Calculations on an As–Mn defect pair (As(N)–Mn(Ga)) in alpha-gallium mononitride (charge +1, spin 3/2, about Cs symmetry, nucleus: Ga with 4 N at 1.92 to 1.98 Å, 2.88 Å from the atom with the most spin) with r2SCAN on HSE06 geometries (remark: the isotropic part lacks core polarization; in a test radical the isotropic part was over 25% off the all-electron value) yield an isotropic ⁶⁹Ga hyperfine coupling a of 19.1 MHz and an axial ⁶⁹Ga hyperfine coupling b (A∥ = a + 2b) of 1.05 MHz.